Simulation summary

crystal & space group & system & functional & remark & result \\
\hline
amorphous In-Zn oxide (In:Zn = 2:1) & - & In atom (bonded to 6 O at 2.13 to 2.32 Å), defect-free, quenched sample 6 & r2SCAN with semicore states & such values missed their lab check, which had only other elements; a learned potential made the glass & quadrupole coupling C_Q of ¹¹⁵In -179 MHz \\
rhombohedral ZnInGaO$_{4}$ & R3m & Pt at the Ga position, ordered model, q = -1, Pt relaxed off-site, without phonon–carrier scattering, n$_{def}$ = 1×10²⁰ cm⁻³, isotropic average & r2SCAN + T-matrix and Boltzmann transport & this method missed its lab check on dopants that give free carriers; the real, disordered material conducts heat much less well & lattice thermal conductivity at 300 K (with only the defect's mass change) 20.3 W/(m K) \\